Computed values

- In$_4$AlP$_3$Bi$_2$ (I$\bar{4}$m2, No. 119): MACE-MPA-0 (machine-learned potential) (remark: without LO-TO splitting) highest Γ-point phonon frequency 295 1/cm
- Al$_6$AgCo (P$\bar{6}$m2, No. 187): MACE-MPA-0 (machine-learned potential) (remark: without LO-TO splitting) highest Γ-point phonon frequency 391 1/cm